Calculated properties

ordered In$_{0.5}$Ga$_{0.5}$As (P3m1)
functional: MACE-MPA-0 (machine-learned potential)
remark: without LO-TO splitting
highest optical phonon frequency at Γ: 234 1/cm